compound	symmetry	case	theory	remark	result
RhPd6Pt2	Immm	-	vdW-DF-C09	doubtful: it includes the strain energy of another functional's geometry	mixing enthalpy with respect to I4/mmm RhPt$_{8}$ and I4/mmm RhPd$_{8}$ -10.15 meV/atom
CuSnSb	P3m1	-	PBEsol	-	average DOS within approximately ±0.2 eV of the Fermi level 0.403 states/eV per atom; average band velocity magnitude at E$_{F}$ 10.07 10⁵ m/s
ordered Hf$_{0.5}$Zr$_{0.5}$Zn$_{2}$	F$\bar{4}$3m	neutral zinc-on-zirconium antisite defect (ZnZr), cell size N$_{atoms}$ = 24	r2SCAN	-	average DOS within approximately ±0.4 eV of the Fermi level 0.705 states/eV per atom
YTaN$_{2}$O	Pnma	-	SevenNet-l3i5 (machine-learned potential)	-	enthalpy of formation -1.95 eV per atom